[PW91] Sb2SeTe2, sheet, +1% uniaxial strain along a shortest lattice vector: calculated smallest direct gap = 0.839 eV
[GGA-PBEsol] monoclinic SnCdSeTe (Pm), fixed SnGeSeTe cell: density of states within about 0.2 eV of the Fermi energy = 0.162 states/eV per atom, Fermi-surface average of vF = 7.047 10⁵ m/s